Calculated properties

According to HSE06, Sr₅GeAs₂ [P1̄, No. 2] has a calculated band gap of 0.18 eV.
At the r²SCAN+U level, ZnNi₂GeO₅ [Imma, No. 74] shows a calculated band gap of 2.05 eV.
At the HSE06 level, NiInO₃ [P2₁/c, No. 14] shows a calculated band gap of 1.74 eV.
According to HSE06, BiAuSe₂ [C2/m, No. 12] has a calculated band gap of 0.00 eV.